ZnSe (P4/nmm, no. 129) (+3% biaxial strain parallel to (001), zero out-of-plane strain) was studied in PET-MAD-S 1.6+D3(BJ) (machine-learned potential), where its lowest optical phonon at the zone centre (negative if imaginary) equals 83.54 cm⁻¹. Within MACE-MPA-0 (machine-learned potential), Ta3W2Ru5 (P4/mmm) is found to have a lowest optical phonon at the zone centre (negative if imaginary) of 31.73 cm⁻¹. Nb$_4$CP$_3$ (P3m1, no. 156) was studied in PET-MAD-S 1.6 (machine-learned potential), where its lowest optical phonon at the zone centre (negative if imaginary) equals 51.99 cm⁻¹. La$_2$FeAlO$_6$ (Fm$\bar{3}$m, no. 225) was studied in MACE-MPA-0 (machine-learned potential), where its lowest optical phonon at the zone centre (negative if imaginary) equals -189.8 cm⁻¹. Within PET-OMat-S (machine-learned potential), cubic PbTiO$_3$ (Pm$\bar{3}$m, no. 221) (in the BaTiO$_3$ lattice) is found to have a lowest optical phonon at the zone centre (negative if imaginary) of -253.4 cm⁻¹. Bi4Sb2Te5Se (P3m1) was studied in SevenNet-0+D3(BJ) (machine-learned potential), where its lowest optical phonon at the zone centre (negative if imaginary) equals 16.41 cm⁻¹. Within LDA, trigonal Te (P3121) (+0.75% uniaxial strain along [11-20]) is found to have a lowest optical phonon at the zone centre (negative if imaginary) of 79.16 cm⁻¹. Within PET-MAD-S 1.6 (machine-learned potential), Sc4AlN5 (R-3m) is found to have a lowest optical phonon at the zone centre (negative if imaginary) of 134.4 cm⁻¹.